First-principles data

1. free-standing (001) slab of polar orthorhombic (Pca21) Hf0.5Zr0.5O2 with 4 cation layers, polarized along c, alternating planes of hafnium and zirconium, F⁻ attached to the positive face and fluorine substituted for oxygen on the negative face, 1 of each per 26 Å²: LDA on r2SCAN+rVV10 geometries (remark: not checked against measurements) surface formation energy (mean of both faces, relative to the crystal and free HF and H2O at 0 K) 1.2 J m⁻², total energy referenced to the monoclinic (P21/c) bulk crystal and isolated HF and H2O at T = 0 K 520.9 meV per cation, parent bulk phase energy with the monoclinic (P21/c) bulk set to zero 43.9 meV per cation, vacuum level difference between the polar faces (positive minus negative) -0.96 eV
2. vacuum-separated HfO2 (100) slab containing 6 cation planes and constructed from the antipolar orthorhombic structure (space group Pbca), hkl in the 10.0 × 5.2 × 5.0 Å cell setting, 2 NH3/26 Å² adsorbed on each face: one-shot HSE06 on r2SCAN+rVV10 orbitals and geometries (remark: not checked against measurements) surface formation energy (mean of both faces, relative to the crystal and free NH3 at 0 K) 0.8 J m⁻², energy with respect to the bulk monoclinic (P21/c) phase and isolated NH3 at 0 K 283.4 meV per cation, parent bulk phase energy with the monoclinic (P21/c) bulk set to zero 56.9 meV per cation, mean NH3 uptake energy per molecule, relative to the adsorbate-free film (negative if downhill) -0.927 eV
3. free-standing slab model of the anatase (I41/amd) TiO2 (112) surface containing 6 cation layers, 1 O replaced by 2 Cl apiece on each surface per 29 Å² cell: PBEsol on r2SCAN+rVV10 geometries (remark: not checked against measurements) surface formation energy (mean of both faces, relative to the crystal and free HCl and H2O at 0 K) 0.5 J m⁻², total-energy change per oxygen atom of the bare film replaced by 2 Cl, with uptake of HCl and release of H2O (exothermic if negative) -0.746 eV, absolute value of the vacuum-level discontinuity across the film 0.00 eV
4. slab model of the tetragonal ZrO2 (110) surface (P42/nmc, free-standing, 6 cation layers), hkl in the 3.6 × 3.6 × 5.2 Å cell setting, 2 HCl/26 Å² adsorbed on each face: HSE06 on r2SCAN+rVV10 geometries (remark: not checked against measurements; it may have no barrier to the lower form; only metastable) surface formation energy (mean of both faces, relative to the crystal and free HCl at 0 K) 0.1 J m⁻², energy with respect to the bulk monoclinic (P21/c) phase and isolated HCl at 0 K 120.8 meV per cation, mean HCl uptake energy per molecule, relative to the adsorbate-free film (negative if downhill) -1.397 eV
5. RuAl (Pm-3m), (501) surface, unreconstructed, vicinal to Al-ended (100), second lowest-energy edge termination in PBEsol at midway chemical potentials, whose least coordinated atom is Al with 8 neighbours, with 0.5 fewer Al atoms per period than the crystal and its terraces would have: r2SCAN+rVV10 on rescaled PBEsol geometries (remark: not checked against measurements) surface formation energy (chemical potentials midway between the pure elements' limits) 1.9 J m⁻²
6. (111) orthorhombic TiSi2 surface (Fddd, orthorhombic), outer planes as cut: Si/Si/Si/Ti at depths of 0.0/0.3/1.2/1.5 Å, axes: 4.8 × 8.3 × 8.5 Å: RPBE//rev-vdW-DF2 (remark: not checked against measurements) surface formation energy (at mid-range chemical potentials) 1.7 J m⁻²